DFT results

## ordered Ga₀.₅Al₀.₅N [P3m1, no. 156], 50% unlike-species pairs, P3m1 ordering
LDA results
remark: doubtful: it includes the strain energy of another functional's geometry
energy relative to the P3m1 order with 17% unlike pairs: 1.484 meV/atom